We ran DFT-PBEsol on monoclinic MgHg₃SeTe₃ (space group Cm) and found that its volume is 33 Å³/atom.

We ran DFT (r2SCAN) on YBiO4 (space group C2/c) (on the lattice of LaBiO4) and found that its calculated smallest direct gap is 1.118 eV.

When monoclinic PNO₂F₆ (space group C2/m) is calculated with r²SCAN+D3(BJ) (remark: without LO-TO splitting), the highest Γ-point phonon frequency is 2444 cm^-1.

When rhombohedral PdAu₂Zn₂ (space group R-3m) is calculated with DFT (r2SCAN), the volume is 15 Å³/atom.